Computed values

clean (110) facet of W, HfI4 adsorbed on a full inhibitor layer of ethanol (bound by EtOH → C2H5O* + ½ H2; 6.7 per nm²), 1.48 nm² cell / r2SCAN+rVV10 / shortest distance from the molecule's I to an inhibitor's H 3.20 angstrom / height of the precursor Hf atom above the topmost heavy atom of the undisturbed layer 3.2 angstrom / Bader net charge of the adsorbate -0.12 e